Calculated properties

## amorphous InGaZnO4 of low density (4.75 g/cm³), O atom (bonded to 1 In, 2 Ga and 1 Zn; 2.97 Å from the defect) at an O vacancy (charge +2; the missing O was bonded to 1 In, 1 Ga and 2 Zn; nearest metals Zn at 2.0 Å, Ga at 2.1 Å, Zn at 2.1 Å, In at 2.9 Å and Zn at 3.1 Å)
r²SCAN results
remark: not checked against measurements; a learned potential made the glass; without the cell's charged background, about 0.2 eV higher per unit of positive charge; with the core hole its sign may differ
O 1s binding energy shift in the initial-state approximation, relative to the O mean in the pristine film: 0.31 eV
initial-state contribution to the O 1s binding energy shift, referenced to the same atom with no defect present: 0.02 eV